DFT results

At the vdW-DF2 level, Ba1 Bi1 Ni1 O6 Sr1 (space group #119) (remark: doubtful: it includes the strain energy of another functional's geometry) shows an enthalpy of mixing ΔH_mix from the Fm-3m end members Ba2NiBiO6 and Sr2NiBiO6 of 6.440 meV per atom.

According to vdW-DF2, Ba3 Bi2 Ni2 O12 Sr1 (space group #115) (remark: doubtful: it includes the strain energy of another functional's geometry) has an enthalpy of mixing ΔH_mix from the Fm-3m end members Ba2NiBiO6 and Sr2NiBiO6 of 1.813 meV per atom.